DFT results

GGA-PBEsol run on α-cristobalite SiO2(101) slab bearing 4.9 single silanols (≡Si-OH) per square nanometer of surface, band of the bend of OH bonded to Si (mixed with the Si-O stretch of OH bonded to Si; motion of the slab's own bonds; one mode per cell) at the reacting site before the step B-O-H* + Hf(NMe2)4 → B-O-Hf(NMe2)3* + HNMe2 (earlier: BCl3 binds at O-H and loses Cl as HCl, then H2O replaces the grafted group's Cl with OH, releasing HCl (twice)), 1.6 nm² surface cell (remark: such values missed their lab check in r2SCAN+rVV10) finished: harm. freq. = 867 cm^-1